Calculated properties

W2B3 [Cmcm] by r2SCAN+rVV10 -> DOS within ~0.2 eV of EF 0.361 states/eV per atom
Fe2CrCSn [P4/mmm], ε_biax = -1% in the (001) plane by rVV10 -> DOS within ~0.2 eV of EF 0.847 states/eV per atom, spin polarisation in the vicinity of the Fermi level -5.37 %, max. atomic spin moment ms 1.182 μ_B
Y3Pd2In3 [P-62m], -2.4% (0001) biaxial strain, out-of-plane dimension fixed by r2SCAN+D3(BJ) -> DOS within ~0.2 eV of EF 0.562 states/eV per atom, strain-induced change in total energy 17.68 meV atom⁻¹, mean biaxial stress (tension positive) -5.368 GPa
HfMn2Cu [P4/mmm] by HSE06 -> DOS within ~0.2 eV of EF 0.581 states/eV per atom, spin polarisation in the vicinity of the Fermi level -57.33 %, max. atomic spin moment ms 3.659 μ_B
LaFe2Si [P63/mmc] by r²SCAN -> DOS within ~0.2 eV of EF 0.907 states/eV per atom, spin polarisation in the vicinity of the Fermi level -16.54 %, G_Hill 32.63 GPa, E_VRH 83.48 GPa, second-order elastic constant C11 131.4 GPa, second-order elastic constant C12 -7.12 GPa
Hf2S [P6_3/mmc], shear strain of +2.25% between the [0001] and [11-20] directions by WC (remark: doubtful) -> DOS within ~0.2 eV of EF 0.474 states/eV per atom
ThSi2-type YSi2 [I41/amd] by N12 -> DOS within ~0.2 eV of EF 0.434 states/eV per atom
Ta3W5 [R32] by LDA+SOC -> DOS within ~0.2 eV of EF 0.791 states/eV per atom
W3Mo4 [Fmm2], ε_[001] = +1.6%, uniaxial by r²SCAN -> DOS within ~0.2 eV of EF 0.524 states/eV per atom, strain-induced change in total energy 4.111 meV atom⁻¹, axial stress under uniaxial loading (tensile positive) 5.307 GPa
ordered TiNi2Al0.5Ga0.5 [P4/mmm] by HSE06 (remark: doubtful: it relaxed to a cell whose proportions differ from the given one's by over 8%) -> DOS within ~0.2 eV of EF 0.564 states/eV per atom
Rh4NiCu [P3m1], ε_[0001] = -2.4%, uniaxial by vdW-DF-cx -> DOS within ~0.2 eV of EF 1.516 states/eV per atom, spin polarisation in the vicinity of the Fermi level -2.37 %, max. atomic spin moment ms 0.677 μ_B
rock salt LuBi [Fm-3m], ε_[001] = -0.5%, uniaxial by PBEsol -> DOS within ~0.2 eV of EF 0.153 states/eV per atom, average Fermi velocity 7.673 10⁵ m/s, strain-induced change in total energy 0.401 meV atom⁻¹, axial stress under uniaxial loading (tensile positive) -0.768 GPa
B2 PtAl by PBEsol (remark: doubtful: the average over energy may be far from the value at the Fermi level itself, and can even change the other way) -> DOS within ~0.2 eV of EF 0.334 states/eV per atom
L12 TiCo3 [Pm-3m], ε_[111] = +0.75%, uniaxial by r²SCAN (remark: doubtful) -> DOS within ~0.2 eV of EF 0.836 states/eV per atom, average Fermi velocity 2.786 10⁵ m/s, spin polarisation in the vicinity of the Fermi level -92.25 %, max. atomic spin moment ms 1.281 μ_B, strain-induced change in total energy 0.575 meV atom⁻¹, axial stress under uniaxial loading (tensile positive) 2.507 GPa
SnVMoS6 [P3m1] by r2SCAN+rVV10 -> DOS within ~0.2 eV of EF 0.289 states/eV per atom, spin polarisation in the vicinity of the Fermi level 52.08 %, max. atomic spin moment ms 1.289 μ_B
WRu4NiAl2 [R-3m], +1.2% biaxial strain in the (10-10) plane by PBEsol -> DOS within ~0.2 eV of EF 0.714 states/eV per atom, strain-induced change in total energy 5.361 meV atom⁻¹, mean biaxial stress (tension positive) 5.245 GPa